Calculations on triclinic NH₃S₂Cl₂ in P1, no. 1 with r2SCAN+D4 yield a calculated density of 1.76 g/cm³ and an energy above the convex hull of competing phases of 123 meV per atom. With GGA-PBE, we obtain for rhombohedral Gd₂SiS in R3̄m, no. 166 a calculated density of 6.47 g/cm³, an energy above the convex hull of competing phases of 86 meV per atom, a cohesive energy E_c of 5.13 eV/atom and a N(E_F) of 0.28 per eV per atom. With r2SCAN+U+rVV10, we obtain for cubic Ag₂MnCl₄ in Fd3̄m, no. 227 a calculated density of 4.17 g/cm³. With r²SCAN, we obtain for orthorhombic KAu₂Bi in Pmmn, no. 59 a calculated density of 8.95 g/cm³, an energy above the convex hull of competing phases of 46 meV per atom, a cohesive energy E_c of 2.76 eV/atom and a N(E_F) of 0.08 per eV per atom.